We ran DFT (r2SCAN) on BaIrGa3 (P-1, triclinic) and found that its number of electrons in occupied 4p states per Ga atom is 2.3 and its normalized first moment of the occupied Ga 4p projected density of states about EF is -3.21 eV. We ran DFT (r2SCAN) on Np(P2S6)2 (I4_1/a, tetragonal) and found that its elastic constant C11 is 22.5 GPa, its elastic constant C12 is 15.4 GPa, its elastic constant C13 is 16.2 GPa, its elastic constant C33 is 90.8 GPa, its elastic constant C44 is 7.0 GPa and its elastic constant C66 is 2.2 GPa. When Ba7Ca2 (P-31m, trigonal) is calculated with DFT (r2SCAN), the modulus of rigidity is 4.5 GPa, the E-modulus is 11.6 GPa, the Poisson ratio is 0.29, the density is 3.07 g/cm3, the hydrostatic bulk modulus is 9.3 GPa and the universal anisotropy index A^U is 8.4. When CuSeF6 (P-1, triclinic) is calculated with r²SCAN+U, the main component Vzz of the EFG tensor at Cu is 29.4 ×10²¹ V/m², the Cu quadrupolar asymmetry parameter ηQ is 0.06, the Cu NQCC (absolute value) is 156 MHz, the highest-frequency Cu NQR line is 78.3 MHz, the main component Vzz of the EFG tensor at Se is 6.27 ×10²¹ V/m² and the Se quadrupolar asymmetry parameter ηQ is 0.12.